Simulation summary

When Co2PdRb2S4 in C2/m is calculated with DFT-r2SCAN, the absolute value of eQV_zz/h at the sulfur nucleus is 8.89 MHz and the frequency of the uppermost S NQR line is 4.61 MHz. We ran r²SCAN+rVV10 on C18H16N2 in P-1 and found that its avg. Bader charge (C) is 0.05 e, its avg. Bader charge (H) is 0.05 e and its avg. Bader charge (N) is -0.85 e. We ran r²SCAN+U+rVV10 shifted to the HSE06 gap on AgBr5FeLi in C2/c and found that its refractive index extrapolated to infinite wavelength is 2.02, its electronic part of the relative permittivity (εel) is 4.06, its refractive index at a wavelength of 589 nm is 2.19, its optical anisotropy Δn in the long-wavelength limit is 0.093, its birefringence at 589 nm is 0.142 and its E_onset (direct absorption, α = 1/μm) is 2.55 eV. We ran DFT-r2SCAN on Al2Ga2Y in I4/mmm and found that its main component Vzz of the EFG tensor at Y is 1.64 ×10²¹ V/m², its EFG asymmetry parameter η at the Y site is 0.00, its main component Vzz of the EFG tensor at Ga is 2.13 ×10²¹ V/m², its EFG asymmetry parameter η at the Ga site is 0.00, its absolute value of eQV_zz/h at the gallium nucleus is 8.83 MHz and its frequency of the uppermost Ga NQR line is 4.41 MHz. We ran DFT-r2SCAN on BaCaZn3 in Cmcm and found that its Re(ε) at 633 nm is -13 and its imaginary part of the dielectric function at 633 nm is 8.2. When Ba3IrPt in R-3m is calculated with r²SCAN+rVV10, the C11 is 54.6 GPa, the C12 is 30.7 GPa, the C13 is 6.5 GPa, the C33 is 22.4 GPa, the C44 is 1.8 GPa and the C14 is 1.3 GPa. We ran r²SCAN+rVV10 on Tl2Ca2US6 in C2/m and found that its mean atomic volume is 27.5 A^3/atom. We ran r²SCAN shifted to the HSE06 gap on Ag8S6Si in Pna21 and found that its refractive index n along [100] at λ = 589 nm is 3.02, its nb(589 nm) is 3.02 and its index of refraction for c-polarized light (589 nm) is 2.98. When CeNa2NpS4 in P2/m is calculated with DFT-r2SCAN, the energy above the convex hull is 0.0 meV atom⁻¹, the E_coh is 4.80 eV per atom, the ρ_calc is 4.67 g/cm^3 and the DFT+SOC formation energy is -1.987 eV per atom. We ran r²SCAN+rVV10 on C28H28Cl6Fe2N4O2S2 in P-1 and found that its avg. Bader vol. (Cl) is 30.6 Å³. We ran r²SCAN+rVV10 on La2OTe2 in Ibam and found that its formation energy is -2.57 eV per atom. We ran DFT-r2SCAN on BaK2O12S12 in P2/c and found that its modulus of rigidity (G) is 6.7 GPa, its Young's modulus (Y) is 17.5 GPa, its Poisson's ratio (μ) is 0.31, its ρ_calc is 2.40 g/cm^3, its B is 14.6 GPa and its universal anisotropic index is 0.87. We ran r²SCAN+U shifted to the HSE06 gap on cubic nickel oxide and found that its E_onset (direct absorption, α = 10/μm) is 5.02 eV, its optical absorption coefficient for vertical transitions at a wavelength of 589 nm is 0.00 per μm and its ideal solar cell efficiency for a 0.5 μm thick absorber with direct absorption only is 0.0 %. When C3H8NaO6P in P21/c is calculated with r²SCAN+rVV10, the C44 is 21.2 GPa, the C55 is 10.8 GPa, the C66 is 14.1 GPa, the C15 is -2.6 GPa, the C25 is 3.1 GPa and the C35 is -8.7 GPa. When piemontite (Al2Ca2HMnO13Si3) is calculated with r²SCAN+U, the number of 3d electrons per manganese atom in filled states is 4.9, the band center ε_3d − E_VBM of occupied Mn states is -3.28 eV, the number of 3p electrons per aluminum atom in filled states is 0.7, the band center ε_3p − E_VBM of occupied Al states is -4.90 eV, the number of 1s electrons per hydrogen atom in filled states is 0.3 and the band center ε_1s − E_VBM of occupied H states is -6.74 eV. We ran DFT-r2SCAN on In2Pd8Sb in C2/m and found that its unscreened plasma energy of the conduction electrons is 5.58 eV, its smallest principal value of unscreened ħω_p is 5.39 eV, its plasmonic quality factor −ε1/ε2 at 633 nm is 0.46, its solar absorptance at zero transmittance is 35 %, its visible transmittance T_vis at a film thickness of 10 nm is 34 % and its width of the energy range where the principal components of Re ε differ in sign is 0.00 eV.